{"compound": "Ag₅MgSr", "space_group": "I4̄m2", "method": "PBEsol", "electronic DOS in a window of about ±0.4 eV centered on the Fermi energy [states/eV per atom]": 0.365}
{"compound": "ZnNiBaAs₂(100) slab", "space_group": "I4̄m2", "system": "thickness t = 4.1 Å", "method": "PBEsol", "nearest-neighbor distance averaged over all atoms [angstrom]": 2.532, "slab thickness between the outermost nuclei [angstrom]": 4.868, "min. internuclear distance [angstrom]": 2.299}
{"compound": "HfTeH₂", "space_group": "R3m", "method": "SevenNet-l3i5 (machine-learned potential)", "shear modulus (VRH average) [GPa]": 30.86, "Young's modulus (Voigt–Reuss–Hill average) [GPa]": 81.63, "elastic stiffness coefficient c11 [GPa]": 137.2, "elastic stiffness coefficient c12 [GPa]": 77.89, "elastic stiffness coefficient c13 [GPa]": 58.63, "elastic stiffness coefficient c33 [GPa]": 75.36}
{"compound": "La₃MgBa₃Se₈", "space_group": "R3̄m", "system": "neutral Se-site vacancy (6-fold site), supercell size: 30 atoms", "method": "r2SCAN", "electronic DOS in a window of about ±0.4 eV centered on the Fermi energy [states/eV per atom]": 0.314}
{"compound": "CsPdTe", "space_group": "C2/m", "system": "(010) surface, 6.9 Å film", "method": "PBEsol", "E_vac − E_VBM [eV]": 3.52}
{"compound": "RbF2", "space_group": "I4/mmm", "system": "Cs substituting for Rb, 1 in 8", "method": "PBEsol", "substitutional energy [eV]": -0.40}
{"compound": "NpP", "space_group": "Pm3̄m", "method": "AM05", "magnetic moment [Bohr magnetons per atom]": 1.86}
{"compound": "Gd₂O₃", "system": "thin (112̄0)-oriented layer, thickness ≈ 7 Å, Sc substituted for the outermost Gd", "method": "HSE06", "E_vac − E_VBM [eV]": 5.97}